First-principles data

* HgSiSbAs (space group I212121): PET-MAD-S 1.6 (machine-learned potential) (remark: without LO-TO splitting) maximum zone-center phonon frequency (no LO-TO splitting) 358 1/cm
* tetragonal Fe₈Zn intermetallic (space group I4/mmm, #139): PET-OMat-S (machine-learned potential) (remark: without LO-TO splitting) maximum zone-center phonon frequency (no LO-TO splitting) 276 1/cm
* Ba2TeSe2 (space group I4/mmm): SG4 (remark: without LO-TO splitting) maximum zone-center phonon frequency (no LO-TO splitting) 170 1/cm
* Na2Ta2Se3S (space group P3m1): DFT-r2SCAN (remark: without LO-TO splitting) maximum zone-center phonon frequency (no LO-TO splitting) 365 1/cm
* tetragonal FeCu₇ intermetallic (space group I4/mmm, #139): EAM (force field) (remark: without LO-TO splitting) maximum zone-center phonon frequency (no LO-TO splitting) 277 1/cm
* tetragonal CoNi₂In intermetallic (space group I4̄m2, #119): SevenNet-l3i5 (machine-learned potential) (remark: doubtful: it relaxed to a cell whose proportions differ from the given one's by over 8%; without LO-TO splitting) maximum zone-center phonon frequency (no LO-TO splitting) 236 1/cm
* trigonal Al₂In₄SbAs₅ (space group P3m1, #156): GAM (remark: without LO-TO splitting) maximum zone-center phonon frequency (no LO-TO splitting) 313 1/cm
* Ta2P3 (space group C2/m): PET-OMat-S (machine-learned potential) (remark: without LO-TO splitting) maximum zone-center phonon frequency (no LO-TO splitting) 423 1/cm
* cubic PdAgZnGa intermetallic (space group F4̄3m, #216): DFT-PBEsol (remark: without LO-TO splitting) maximum zone-center phonon frequency (no LO-TO splitting) 164 1/cm
* tetragonal V₅Pd intermetallic (space group P4/mmm, #123): PET-OMAD-S (machine-learned potential) (remark: without LO-TO splitting) maximum zone-center phonon frequency (no LO-TO splitting) 276 1/cm
* trigonal cesium lutetium zinc fluoride (CsLuZnF₆) (space group P312, #149): optB88-vdW (remark: without LO-TO splitting) maximum zone-center phonon frequency (no LO-TO splitting) 471 1/cm
* tetragonal platinum copper phosphide (Pt₅CuP) (space group P4/mmm, #123): DFT-PBEsol (remark: without LO-TO splitting) maximum zone-center phonon frequency (no LO-TO splitting) 352 1/cm
* orthorhombic Pt₂RhCoAl₄ intermetallic (space group Cmmm, #65): SevenNet-l3i5 (machine-learned potential) (remark: without LO-TO splitting) maximum zone-center phonon frequency (no LO-TO splitting) 319 1/cm
* hexagonal CoTi₃Hf₃SeS (space group P6̄, #174): MACE-MPA-0 (machine-learned potential) (remark: without LO-TO splitting) maximum zone-center phonon frequency (no LO-TO splitting) 253 1/cm
* orthorhombic Hf₂Fe₂Zn intermetallic (space group Immm, #71): SevenNet-l3i5 (machine-learned potential) (remark: without LO-TO splitting) maximum zone-center phonon frequency (no LO-TO splitting) 328 1/cm
* trigonal ruthenium molybdenum nitride (Ru₃MoN₂) (space group P3m1, #156): DFT-PBEsol (remark: without LO-TO splitting) maximum zone-center phonon frequency (no LO-TO splitting) 505 1/cm